1. the aqueous cleavage of the Ga-P bond of Ga(OH)2(H2O)-PH2 (a cluster model of GaP) by water, no further explicit waters, etchant at 1 mol/L, hydrolysis: ωB97M-V/SMD//B3LYP-D4 (remark: this method missed its lab check; the metal has fewer neighbors than in many solids, so may react far more easily than its film; the metal may hold too few waters; ωB97M-V's barriers on metals are below measured ones) gas-phase electronic part of the Gibbs energy barrier at 25 °C 40.2 kJ/mol, continuum solvation part of the Gibbs energy barrier at 25 °C 24.6 kJ/mol, zero-point part of the Gibbs energy barrier at 25 °C -4.3 kJ/mol, thermal enthalpy part of the Gibbs energy barrier at 25 °C -4.4 kJ/mol, entropic (-TΔS) part of the Gibbs energy barrier at 25 °C 31.3 kJ/mol
2. Si–O bond cleavage by aqueous OH⁻ in the low-k organosilicate cluster model Si(CH3)2(OH)-OSi(OH)3, 3 additional explicit H₂O, etchant at 1 mol L⁻¹, associative reaction path: ωB97M-V/SMD//B3LYP-D4 (remark: this method missed its lab check) gas-phase electronic part of the Gibbs energy barrier at 25 °C 73.4 kJ/mol, continuum solvation part of the Gibbs energy barrier at 25 °C -6.1 kJ/mol, zero-point part of the Gibbs energy barrier at 25 °C 2.5 kJ/mol, thermal enthalpy part of the Gibbs energy barrier at 25 °C -4.2 kJ/mol, entropic (-TΔS) part of the Gibbs energy barrier at 25 °C 11.5 kJ/mol
3. the aqueous oxidation of the Ge-Ge bond of GeH(GeH3)F-GeH3 (a cluster model of germanium) by H2O2, 3 further explicit waters, etchant at 1 mol/L, multistep oxidation: ωB97M-V/SMD//B3LYP-D4 (remark: this method missed its lab check; ωB97M-V's barriers for Ge and SiGe are far above those from measured etch rates) gas-phase electronic part of the Gibbs energy barrier at 25 °C 54.8 kJ/mol, continuum solvation part of the Gibbs energy barrier at 25 °C 24.3 kJ/mol, zero-point part of the Gibbs energy barrier at 25 °C 0.7 kJ/mol, thermal enthalpy part of the Gibbs energy barrier at 25 °C 0.7 kJ/mol, entropic (-TΔS) part of the Gibbs energy barrier at 25 °C 52.1 kJ/mol
4. aqueous cleavage of the Si-O bond of Si(OCH3)2(CH2OC(O)(C(CH3)(=CH2)))-OCH3 by OH⁻, 3 additional explicit H₂O, etchant at 1 mol L⁻¹, associative reaction path: ωB97M-V/SMD//B3LYP-D4 (remark: this method missed its lab check) gas-phase electronic part of the Gibbs energy barrier at 25 °C -47.4 kJ/mol, continuum solvation part of the Gibbs energy barrier at 25 °C 32.5 kJ/mol, zero-point part of the Gibbs energy barrier at 25 °C 9.1 kJ/mol, thermal enthalpy part of the Gibbs energy barrier at 25 °C -2.8 kJ/mol, entropic (-TΔS) part of the Gibbs energy barrier at 25 °C 62.7 kJ/mol
5. Si–O bond-breaking step in the wet etching of SiO2 (modeled by the Si(OH)2F-OSi(OH)3 cluster) by aqueous HF with acetic acid, microsolvated by 3 additional H2O, c(preassociated etchant) = 1 mol/L, associative path: ωB97M-V/SMD//B3LYP-D4 (remark: this method missed its lab check) gas-phase electronic part of the Gibbs energy barrier at 25 °C -41.7 kJ/mol, continuum solvation part of the Gibbs energy barrier at 25 °C 2.2 kJ/mol, zero-point part of the Gibbs energy barrier at 25 °C 7.0 kJ/mol, thermal enthalpy part of the Gibbs energy barrier at 25 °C -6.1 kJ/mol, entropic (-TΔS) part of the Gibbs energy barrier at 25 °C 72.6 kJ/mol
6. aqueous cleavage of the Si-N bond of Si(NH2)2F-NHSiH3 (a cluster model of silicon nitride) by water (helped by acetic acid), 3 additional explicit H₂O, etchant at 1 mol L⁻¹, associative reaction path: ωB97M-V/SMD//B3LYP-D4 (remark: this method missed its lab check; probably overstates the barrier, as another protonated group would leave first; ωB97M-V's Si-N barriers are far below those from measured etch rates) gas-phase electronic part of the Gibbs energy barrier at 25 °C 70.7 kJ/mol, continuum solvation part of the Gibbs energy barrier at 25 °C -20.5 kJ/mol, zero-point part of the Gibbs energy barrier at 25 °C -16.7 kJ/mol, thermal enthalpy part of the Gibbs energy barrier at 25 °C 1.1 kJ/mol, entropic (-TΔS) part of the Gibbs energy barrier at 25 °C -0.5 kJ/mol
7. the aqueous cleavage of the Ge-Ge bond of Ge(OH)3-GeH3 (a cluster model of germanium) by OH⁻, 3 further explicit waters, etchant at 1 mol/L, associative path: ωB97M-V/SMD//B3LYP-D4 (remark: this method missed its lab check; ωB97M-V's barriers for Ge and SiGe are far above those from measured etch rates) gas-phase electronic part of the Gibbs energy barrier at 25 °C -94.5 kJ/mol, continuum solvation part of the Gibbs energy barrier at 25 °C 108.5 kJ/mol, zero-point part of the Gibbs energy barrier at 25 °C 3.0 kJ/mol, thermal enthalpy part of the Gibbs energy barrier at 25 °C -5.1 kJ/mol, entropic (-TΔS) part of the Gibbs energy barrier at 25 °C 65.5 kJ/mol
8. attack of H3PO4(aq) that breaks the Si–N bond of Si(NH2)2F-NHSiH3 (a cluster representing silicon nitride), 3 additional explicit H₂O, etchant at 1 mol L⁻¹, associative reaction path: ωB97M-V/SMD//B3LYP-D4 (remark: this method missed its lab check; probably overstates the barrier, as another protonated group would leave first; ωB97M-V's Si-N barriers are far below those from measured etch rates) gas-phase electronic part of the Gibbs energy barrier at 25 °C 27.3 kJ/mol, continuum solvation part of the Gibbs energy barrier at 25 °C 15.4 kJ/mol, zero-point part of the Gibbs energy barrier at 25 °C -10.2 kJ/mol, thermal enthalpy part of the Gibbs energy barrier at 25 °C 2.7 kJ/mol, entropic (-TΔS) part of the Gibbs energy barrier at 25 °C -8.4 kJ/mol
9. aqueous cleavage of the Si-O bond of Si(OH)-O at a corner of the prism Si6O9, on the edge between its two triangles, whose other corners bear H (a cluster model of SiO2) by HF with H3O⁺, microsolvated by 3 additional H2O, c(preassociated etchant) = 1 mol/L, associative path: ωB97M-V/SMD//B3LYP-D4 (remark: this method missed its lab check) gas-phase electronic part of the Gibbs energy barrier at 25 °C 8.6 kJ/mol, continuum solvation part of the Gibbs energy barrier at 25 °C -6.5 kJ/mol, zero-point part of the Gibbs energy barrier at 25 °C 9.0 kJ/mol, thermal enthalpy part of the Gibbs energy barrier at 25 °C -0.5 kJ/mol, entropic (-TΔS) part of the Gibbs energy barrier at 25 °C 58.7 kJ/mol
10. attack of HCl(aq) that breaks the Si–N bond of Si(NHSiH3)2F-NHSiH3 (a cluster representing silicon nitride), microsolvated by 3 additional H2O, c(preassociated etchant) = 1 mol/L, associative path: ωB97M-V/SMD//B3LYP-D4 (remark: this method missed its lab check; ωB97M-V's Si-N barriers are far below those from measured etch rates) gas-phase electronic part of the Gibbs energy barrier at 25 °C 45.6 kJ/mol, continuum solvation part of the Gibbs energy barrier at 25 °C 76.5 kJ/mol, zero-point part of the Gibbs energy barrier at 25 °C -24.0 kJ/mol, thermal enthalpy part of the Gibbs energy barrier at 25 °C 9.1 kJ/mol, entropic (-TΔS) part of the Gibbs energy barrier at 25 °C -21.5 kJ/mol
11. aqueous cleavage of the In-O bond of In(OH)2(H2O)-OZn(OH)(H2O)2 (a cluster model of an oxide of In, Ga, Zn or Sn, such as IGZO or ITO) by acid hydrolysis with H3O⁺, 3 additional explicit water molecules, 1 M etchant, hydrolysis: ωB97M-V/SMD//B3LYP-D4 (remark: this method missed its lab check; the metal has fewer neighbors than in many solids, so may react far more easily than its film; the metal may hold too few waters; ωB97M-V's barriers on metals are below measured ones; forms with a further bridge, which can be much lower, were left out) gas-phase electronic part of the Gibbs energy barrier at 25 °C 32.0 kJ/mol, continuum solvation part of the Gibbs energy barrier at 25 °C 10.1 kJ/mol, zero-point part of the Gibbs energy barrier at 25 °C 2.2 kJ/mol, thermal enthalpy part of the Gibbs energy barrier at 25 °C -4.3 kJ/mol, entropic (-TΔS) part of the Gibbs energy barrier at 25 °C 8.7 kJ/mol
12. aqueous cleavage of the Ga-O bond of [Ga(H2O)5-OH2]³⁺ by water, aqua ligand exchange, in pure water, 3 extra water molecules treated explicitly: ωB97M-V/SMD//B3LYP-D4 (remark: this method missed its lab check; continuum solvation is poor at so high a charge; ωB97M-V's barriers on metals are below measured ones) gas-phase electronic part of the Gibbs energy barrier at 25 °C 86.7 kJ/mol, continuum solvation part of the Gibbs energy barrier at 25 °C -30.7 kJ/mol, zero-point part of the Gibbs energy barrier at 25 °C -4.7 kJ/mol, thermal enthalpy part of the Gibbs energy barrier at 25 °C -1.6 kJ/mol, entropic (-TΔS) part of the Gibbs energy barrier at 25 °C 2.9 kJ/mol